DFT-r2SCAN gives Ag12Al3Sn (P4/mmm) a volume per atom of 17.2 A^3/atom. DFT-r2SCAN gives Pd2HfSn (Pmmn, #59) a volume per atom of 17.6 A^3/atom. r2SCAN+U predicts that Ca3FeAlSi3O12 (Ia-3, #206) has a volume per atom of 10.7 A^3/atom. DFT-r2SCAN gives Zr2NbIn (P4/mmm, #123) a volume per atom of 21.1 A^3/atom. DFT-r2SCAN predicts that ordered Sr0.5Ca0.5ZnSn (P-3m1, #164) has a volume per atom of 26.6 A^3/atom. r2SCAN+U gives RbFeSi3O8 (P-1) a volume per atom of 15.1 A^3/atom. DFT-r2SCAN gives NaMo3S3 (P6_3/m, #176) a volume per atom of 19.5 A^3/atom. DFT-r2SCAN gives HfPd6Te (P4/mmm) a volume per atom of 16.3 A^3/atom.